bare Ru(0001) versus β-Si3N4(0001) with 6.0 OH and 6.0 NH per nm², initial uptake of tris(acetylacetonato)ruthenium with no inhibitor, precursor at 10 Pa by transition-state theory on optB88-vdW//r²SCAN+rVV10 (no better than guessing on published processes) (remark: r2SCAN+rVV10 missed its lab check on sticking probabilities; first steps on ideal surfaces, not a film's selectivity; the slab has a lower form; this approach missed its lab check on selectivity; uptake on Ru(0001) may be too high; uptake on hydroxylated Si3N4 may be too high) => log10 of the uptake rate on Ru(0001) over that on hydroxylated Si3N4 (150 °C) 7.0, log10 of the uptake rate on Ru(0001) over that on hydroxylated Si3N4 (250 °C) 7.2, log10 of the uptake rate on Ru(0001) over that on hydroxylated Si3N4 (350 °C) 7.3